DFT results

solid Hf(C11H19NSi)Cl2 (C11H19NSi has SMILES CC(C)(C)[N-][Si](C)(C)c1ccc[cH-]1), hypothetical molecular crystal built by substitution in the Ti analogue's structure, P-1, 2 f.u. in the primitive cell, crystallographic disorder replaced by an ordered arrangement; rev-vdW-DF2; mean Hf-Cl bond length 2.383 Å; mean Hf-N bond length 2.039 Å; mean Hf-C bond length 2.468 Å; smallest intermolecular Cl–H separation 2.72 Å; shortest nonbonded C...C distance between molecules 3.33 Å; shortest nonbonded H...H distance between molecules 2.22 Å
solid Hf(C5H4tBu)2Cl2, molecular crystal, space group P21, 2 formula units per primitive cell, hypothetical packing copied from the Ti analogue; rev-vdW-DF2; mean Hf-Cl bond length 2.431 Å; mean Hf-C bond length 2.508 Å; smallest intermolecular Cl–H separation 2.56 Å; smallest intermolecular C–H separation 2.64 Å; shortest nonbonded H...H distance between molecules 2.16 Å
solid Hf(C5H4Me)2Cl2, molecular crystal, orthorhombic, sp. gr. Pnma, 4 f.u. per unit cell; rev-vdW-DF2; mean Hf-Cl bond length 2.433 Å; mean Hf-C bond length 2.495 Å; smallest intermolecular C–H separation 2.67 Å; smallest intermolecular Cl–H separation 2.79 Å; smallest intermolecular Cl–C separation 3.55 Å; smallest intermolecular Hf–Cl separation 4.15 Å